With r²SCAN ΔSCF on HSE06 geometries, we obtain for a C atom (bonded to 1 B at 1.64 Å and 3 Si at 1.90 to 1.91 Å; bonded to the added B; 1.3 Å into the 4H-SiC from the interface at the Si face (0001) of 4H-SiC) at a Si dangling bond (backed by three C) with B in place of the Si (charge 0; 1.2 Å into the 4H-SiC from the interface at the Si face (0001) of 4H-SiC) in a stack of SiO2 on the {0001} faces of 4H-SiC (remark: atoms' shifts narrowly missed their lab check; one small model of the interface) a core-level C 1s binding-energy shift (relative to the same atom without the defect) of 0.23 eV.
Calculations on interstitial Ru in Zn4SeS3 (P-43m) (an ordered alloy) with DD-RSH-CAM yield a distance from the Ru atom to its nearest neighbour, S (charge +2) of 2.56 Å, a distance from the Ru atom to its nearest neighbour, S (charge +1) of 2.56 Å and a distance from the Ru atom to its nearest neighbour, Zn (charge 0) of 2.54 Å.